First-principles data

At the r2SCAN+rVV10 level, ordered CuI0.5Cl1.5 (space group Pm) shows an effective hole mass parallel to b of 0.46 m0 and a m_h* along a of 1.6 m0. According to r2SCAN, AgBi2O4 (space group P4/ncc) has a hole effective mass in the ab plane of 5.4 m0 and a hole effective mass along the c axis of 4.3 m0. According to r2SCAN+rVV10, ordered Sn0.5Ge0.5S2 (space group C2/m) has an effective hole mass parallel to b of 0.42 m0, a hole effective mass along the c axis of 1.4 m0 and a hole effective mass along a* of 2.9 m0. According to r2SCAN, BaSO4 (space group Cmcm) has a m_h* along a of 5.4 m0, an effective hole mass parallel to b of 7.4 m0 and a hole effective mass along the c axis of 11 m0. At the r2SCAN+rVV10 level, Rb3Al2P3 (space group P2_1/m) shows an effective hole mass parallel to b of 0.88 m0 and a hole effective mass along the c axis of 1.3 m0. At the r2SCAN+rVV10 level, Hg3SnTe2F6 (space group C2/m) shows an effective hole mass parallel to b of 1.1 m0, a hole effective mass at 31 degrees from the direction perpendicular to the ab plane of 1.8 m0 and a hole mass m_h at 13 degrees from [10−1] of 2.4 m0. At the r2SCAN level, SrCd2ZnF8 (space group P-1) shows a hole mass m_h at 22 degrees from [1−10] of 6.5 m0, a hole mass m_h at 24 degrees from [110] of 7.5 m0 and a hole mass m_h at 19 degrees from [111] of 15 m0. At the r2SCAN level, K3GdSb2O6 (space group P-3m1) shows a hole effective mass in the ab plane of 1.0 m0 and a hole effective mass along the c axis of 1.8 m0. According to r2SCAN, CaRhF6 (space group P312) has a hole effective mass in the ab plane of 17 m0. At the r2SCAN+U level, O3-NaCrO2 shows a hole effective mass in the ab plane of 3.5 m0 and a hole effective mass along the c axis of 4.5 m0. According to r2SCAN, Ca9Fe2N8 (space group C2/m) has a hole mass 7° off the c-axis of 0.42 m0, an effective hole mass parallel to b of 0.50 m0 and a hole effective mass at 7° from the normal to the bc plane of 1.2 m0. At the r2SCAN+rVV10 level, CsRbYb2P2 (space group P4mm) shows a hole effective mass in the ab plane of 39 m0. According to r2SCAN, BiInO3 (space group R-3) has a hole effective mass in the ab plane of 4.3 m0 and a hole effective mass along the c axis of 3.8 m0. According to r2SCAN+rVV10, Ba5As2OS (space group Cmc21) has a m_h* along a of 0.18 m0, a hole effective mass along the c axis of 0.88 m0 and an effective hole mass parallel to b of 1.4 m0. According to r2SCAN+rVV10, C6H15ClN4O2 (space group P1) has a hole effective mass at 24° from the a axis of 5.3 m0 and a hole mass m_h at 4 degrees from [1−10] of 13 m0. According to r2SCAN+rVV10, MnOs2O8 (space group P-1) has a hole mass m_h at 22 degrees from [10−1] of 0.39 m0, a hole mass m_h at 23 degrees from [1−11] of 0.81 m0 and a hole mass m_h at 12 degrees from [110] of 5.8 m0. According to r2SCAN+rVV10, AgGaP2Se6 (space group Pbca) has an effective hole mass parallel to b of 1.5 m0, a m_h* along a of 1.8 m0 and a hole effective mass along the c axis of 30 m0. According to r2SCAN+rVV10, Cd2Br3Cl (space group Pm) has a hole effective mass at 14 degrees from the direction perpendicular to the ab plane of 1.1 m0, an effective hole mass parallel to b of 2.8 m0 and a hole effective mass at 14° from the a axis of 3.4 m0. According to r2SCAN+rVV10, K2ZnSiSe4 (space group Fddd) has a m_h* along a of 1.1 m0, an effective hole mass parallel to b of 1.1 m0 and a hole effective mass along the c axis of 3.5 m0. At the r2SCAN level, KHSiO3 (space group Cmce) shows an effective hole mass parallel to b of 3.3 m0 and a m_h* along a of 12 m0. According to r2SCAN+U, LiNiF4 (space group C2/m) has a hole mass 18° off the c-axis of 2.4 m0, a hole effective mass at 18° from the normal to the bc plane of 7.7 m0 and an effective hole mass parallel to b of 11 m0. At the r2SCAN+rVV10 level, Cs3AsO3S (space group P2_1/m) shows an effective hole mass parallel to b of 4.7 m0, a hole effective mass at 8° from the a axis of 7.3 m0 and a hole effective mass at 8 degrees from the direction perpendicular to the ab plane of 28 m0. At the r2SCAN+rVV10 level, KMgSb (space group P4/nmm) shows a hole effective mass in the ab plane of 0.41 m0. According to r2SCAN+rVV10, SrCa2Te3 (space group P-3m1) has a hole effective mass in the ab plane of 0.64 m0 and a hole effective mass along the c axis of 0.57 m0.